* hydroxylated m-HfO$_{2}$($\bar{1}$11) slab with 2.3 singly coordinated and 2.3 bridge-bonded OH groups per nm² of surface, surface Hf atom (bonded to 6 O, and to O of the adsorbate; 1.5 Å below the adsorbate-free surface's top heavy atom) beside the adsorbed product of the step O-MoCl4* + H2O → O-MoCl3(OH)* + HCl (earlier: MoCl5 binds at O-H and loses Cl as HCl), surface coverage 0.76 nm⁻²: HSE06 ΔSCF on r2SCAN+rVV10 geometries (remark: its lab check passed, but had no case like this; the product may have lower forms; less sure for a transition metal in a compound) hafnium 4f7/2 core-electron binding energy shift (ΔCEBE) from the same level in the substrate 0.33 eV